DFT results

Compound  Space group  Case  Functional  Remark  Result
hydroxylated monoclinic HfO2(-111) with 2.3 terminal OH and 2.3 bridging OH per nm², after 4.6 exchanges per nm² of OH for F  -  one impact of a neutral 50 eV Ar atom, perpendicular incidence, target point 0.1 Å from the highest Hf, line 1.88 Å from F lying 0.6 Å above the top and 0.10 Å from Hf lying 0.4 Å below the top, substrate at 0 K  r2SCAN molecular dynamics  not checked against measurements; the pseudopotentials make the closest collision's repulsion too high; one trajectory, not a mean  kinetic energy of the reflected Ar 21.66 eV; share of its energy that the reflected Ar keeps 43.3 %; exit angle of the reflected Ar (from the normal) 9 degrees; scattering angle of the reflected Ar (from its incident direction) 171 degrees
HF-mediated Ge–O bond scission in the GeO2 model cluster Ge(OH)3-OGe(OH)3 in water  -  6 additional explicit H₂O, etchant at 1 mol L⁻¹, associative reaction path  PBE0-D3(BJ)/SMD//B3LYP-D4  this method missed its lab check  Gibbs energy of the product complex relative to the separated reactants (25 °C) 6.5 kJ/mol
isolated N atom adsorbed on the basal plane of single-layer 1T-SnS2  -  -  DFT-PBEsol  the same calculation in r2SCAN+rVV10 missed its lab check on barriers; the adatom is metastable, as it's lower once it enters or rearranges the surface; it may sink or react before it hops  hopping diffusion barrier in the easiest direction 1.055 eV
aqueous Si(OH)3-OC(O)CH3  -  before any attack on the bond shown by the dash  ωB97M-V/SMD//B3LYP-D4  -  Si-O Wiberg bond order (bond to the leaving group) 0.62; intrinsic atomic orbital charge on the central Si 1.97 e; intrinsic atomic orbital charge on the leaving O -0.71 e; HOMO energy -10.875 eV; LUMO energy (may be a diffuse state) 0.649 eV
bare amorphous InGaZnO4  -  etch step CHF3(g) → CHF2 (on 1 O) + F (on 1 Ga), with the surface's O-Ga parted (CHF3 breaking its C-F bond), 1.16 nm² cell  r2SCAN+rVV10  not checked against measurements; a lower path may exist; one patch of a glass that a learned potential made  activation barrier (from the adsorbed state) 1.92 eV; transition-state energy (relative to the separated reactants) 1.17 eV; reverse barrier 3.15 eV
Ta diffusion along the coincidence interface of Ru(0001) with Si-terminated 3C-SiC(111)  -  matched at 4:3 surface cells, rotated by 30°, SiC strained by 1.4% and 1.4%  DFT-PBEsol  the same calculation in r2SCAN missed its lab check; an idealized interface  energy of the substitutional Ta above the most stable state of Ta there 0.00 eV; energy of the pair of substitutional Ta and a vacancy on Ru sites above the most stable state of Ta there 2.17 eV
fluorinated monoclinic HfO2(-111), with 18.3 F per nm²  -  reaction Hf(C2H5)2* + F* + Zn(C2H5)2(g) → Hf(C2H5)3* + ZnF(C2H5)(g) at a top Hf atom (originally bonded to 6 F; already out on the surface, 6.3 Å from its lattice site), in a rebuilt form of the surface, 1.31 nm² cell  rev-vdW-DF2//r2SCAN+rVV10  not checked against measurements; the surface has many rebuilt forms, and lower ones may exist; the surface is metastable, as it has a lower form  reaction energy of the ligand's uptake 1.29 eV
the reaction Si2H6* + Br* → SiH3SiH2* + HBr* on Si-terminated NbSi2(10-12) precovered with 6.5 Br per nm²  -  1.53 nm² cell  optB88-vdW//rev-vdW-DF2  the same calculation in rev-vdW-DF2 missed its lab check on clean surfaces' barriers; the surface itself rearranges; an adsorbed state may be short-lived; the barrier may be too high, as the path starts above the reactants' lowest state; the layer rearranges into a higher form than its reference, and a lower one may exist  activation barrier from the separately adsorbed reactants 2.28 eV
gas-phase dissociative ionization e⁻ + Co(vtms)(CO)2(NO) → Co(CO)2(NO) + SiMe3(vinyl)⁺ + 2 e⁻  -  vtms: vinyltrimethylsilane  PBE0-D3(BJ)//ωB97X-D3(BJ)  not checked against measurements  thermochemical threshold energy at 0 K 10.05 eV
amorphous ternary oxide containing indium and zinc in a mole ratio of 2 to 1  -  O atom (bonded to 3 In and 1 Zn; 3.16 Å from the defect) at an O vacancy (charge +2; the missing O was bonded to 3 In and 1 Zn; nearest metals In at 2.3 Å, In at 2.5 Å, In at 2.6 Å, In at 2.8 Å and Zn at 2.9 Å)  HSE06 on r2SCAN geometries  such values missed their lab check; a learned potential made the glass; includes a lasting rearrangement of the glass  quadrupole coupling C_Q of ¹⁷O 2.05 MHz
dehydroxylated α-quartz SiO2(0001) with siloxane bridges  -  etch step (*O)3SiF + HF(g) + HF(g) → (*O)2SiF2 + *OH + HF(g) (HF breaking the Si-O back bond, with a second HF as the proton's relay; once the site has reacted with 1 HF), supercell cross-section 1.44 nm²  r2SCAN+rVV10  one edge is a state of the slab's back  highest occupied level of the slab (before the step, relative to vacuum) -8.63 eV; lowest unoccupied level of the slab (before the step, relative to vacuum) -2.39 eV; highest occupied level of the slab (after the step, with any gaseous product gone, relative to vacuum) -8.55 eV; lowest unoccupied level of the slab (after the step, with any gaseous product gone, relative to vacuum) -2.38 eV
amorphous In-Ga oxide (In:Ga = 3:1)  -  O atom (bonded to 3 In; 3.92 Å from the defect) at interstitial H (charge -1; as H on metal; nearest metals In at 1.8 Å, In at 1.9 Å, Ga at 2.8 Å, In at 3.1 Å and In at 3.4 Å)  DFT-r2SCAN  such values missed their lab check; a learned potential made the glass; usually not the lowest form at this charge  quadrupole coupling C_Q of ¹⁷O 5.15 MHz; field-gradient asymmetry η 0.38
wurtzite GaN  #186  defect pair of Ca incorporated on the Ga sublattice and Li incorporated on the Ga sublattice, charge -2, spin 1/2, about Cs symmetry, nucleus: N with 2 Ga at 1.90 Å, 1 Li at 2.07 Å and 1 Ca at 2.19 Å, with the most spin  r2SCAN on HSE06 geometries  in a test radical the isotropic part was over 25% off the all-electron value  isotropic ¹⁴N hyperfine coupling a 51.2 MHz; axial ¹⁴N hyperfine coupling b (A∥ = a + 2b) 36.3 MHz
amorphous In-Ga-Zn oxide (In:Ga:Zn = 3:2:1)  -  Zn atom (neighbours O at 1.91, 1.91 and 2.09 Å; H at 1.64 Å; nearest metal Zn at 3.05 Å; 1.64 Å from the defect) at interstitial H (charge -1; as H on metal; nearest metals Zn at 1.6 Å, In at 1.9 Å, In at 2.8 Å, Ga at 3.1 Å and In at 3.4 Å)  DFT-r2SCAN  not checked against measurements; a learned potential made the glass; usually not the lowest form at this charge; includes a lasting rearrangement of the glass; without the cell's charged background, about 0.2 eV higher per unit of positive charge; with the core hole its sign may differ  initial-state Zn 1s binding-energy shift (relative to its element's mean in the defect-free film) 0.39 eV; initial-state Zn 1s binding-energy shift (relative to the same atom without the defect) 0.72 eV
interstitial H in amorphous Ga2O3  -  180-atom sample no. 3  DD-PBE0  a learned potential made the glass; the activation energy is too high, to judge by measurements  long-range migration barrier from the deepest site (charge +1) 1.11 eV
bare cubic TaN(100), distorted  -  Mo atom (bonded to O and 4 Cl, and to N and Ta of the surface) of intact adsorbed MoOCl4, coverage 0.65 per nm²  r2SCAN ΔSCF on r2SCAN+rVV10 geometries  its lab check passed, but had no case like this; the thin slab distorts; the surface is metastable, as it has a lower form; partly dissociated, with a bond stretched by over 18%; the slab is probably too thin, so it may be 0.4 eV off; its calibration, in a metal, may not carry over; at best metastable, as a reacted form is lower; less sure for a transition metal in a compound  core-level Mo 3d5/2 binding energy (from the Fermi level, calibrated to one measured line) 228.40 eV